the 180° domain wall on (31-40) in wurtzite ZnO (an IDB* with a kink every 3½ cells, whose step moves those kinks, at -1% biaxial strain across the polar axis) was studied in r2SCAN+rVV10, where its mean bond length d_av of Zn away from the domain wall equals 1.960 Å, its mean bond length d_av of Zn in the domain-wall layer equals 1.958 Å and its average Zn bond length at the saddle point of domain-wall motion equals 1.956 Å.